Formula; Case; Method; Remark; Out-of-plane electric field in the film (negative if it opposes the polarization) [MV/cm]
wurtzite Al0.67Sc0.33N(0001) film sandwiched between two W(110) electrodes under short-circuit boundary conditions; 8 cation planes thick, ordered alloy with zigzag chains of the rarer cation, bcc W strained to fit the film, abrupt single-domain model, with 1 N added for each outermost cation at its top interface, polarized away from the top interface; r2SCAN+rVV10; "not checked against measurements; an electrode reconstructed"; -6.2
ferroelectric Pca2_1 Hf0.5Zr0.5O2(001) film sandwiched between Mo(110) electrodes under short-circuit conditions; 8 cation planes thick, ordered alloy, bcc Mo strained to fit the film, abrupt single-domain model, polarization counted from cubic fluorite, with W in place of all the outermost cations and 1 O added for each outermost cation at its top interface, polarized away from the top interface; TASK on r2SCAN+rVV10 geometries; "not checked against measurements; the film became distorted at an interface"; -6.3
short-circuited Ir(111)/Hf0.5Zr0.5O2(111)/Ir(111) capacitor with the film in the ferroelectric Pca2_1 phase; 6 cation planes thick, ordered alloy, fcc Ir strained to fit the film, abrupt single-domain model, polarization counted from cubic fluorite, with 1/2 O added for each outermost cation at its top interface, polarized away from the top interface; TASK on r2SCAN+rVV10 geometries; not checked against measurements; -4.8
a shorted capacitor of wurtzite ZnO (0001) between Cu(111) electrodes; 8 cation planes thick, fcc Cu strained to fit the film, abrupt single-domain model; LDA on r2SCAN+rVV10 geometries; "not checked against measurements; sensitive to the k-mesh; a band edge is near the Fermi level in r2SCAN+rVV10, so carriers may spill into the film"; 2.2
a shorted capacitor of tetragonal (P4mm) PbZr0.5Ti0.5O3 (001) between LaO-ended LaNiO3(001) electrodes; 17 cation planes thick, ending in (Zr,Ti)O2, ordered alloy, cubic perovskite LaNiO3 strained to fit the film, abrupt single-domain model; PBEsol on r2SCAN+rVV10 geometries; "not checked against measurements; the electrode is strained by up to 5.1%; sensitive to spin; carriers spilled into the film in r2SCAN+rVV10, so barriers and fields reflect a pinned band edge, not the interface"; -5.0
wurtzite Al0.67Sc0.33N(0001) film sandwiched between two Mo(110) electrodes under short-circuit boundary conditions; 8 cation planes thick, ordered alloy with zigzag chains of the rarer cation, bcc Mo strained to fit the film, abrupt single-domain model, with Hf in place of all the outermost cations at its top interface, polarized toward the top interface; r2SCAN+rVV10; not checked against measurements; 0.9
MFM capacitor at V = 0 (film: Pca21 HfO2 (001), both electrodes: TiC (111) with Ti termination); 8 cation planes thick, rock-salt TiC strained to fit the film, abrupt single-domain model, polarization counted from cubic fluorite; RPBE on r2SCAN+rVV10 geometries; "not checked against measurements; the film became distorted at an interface"; -2.9
Rh(001)/P4mm-KNbO3(001)/Rh(001) junction in short circuit; 16 cation planes thick, ending in NbO2 below and KO above, fcc Rh strained to fit the film, abrupt single-domain model, polarized toward the top interface; LDA on r2SCAN+rVV10 geometries; "not checked against measurements; sensitive to the k-mesh; a band edge is near the Fermi level in r2SCAN+rVV10, so carriers may spill into the film"; -0.5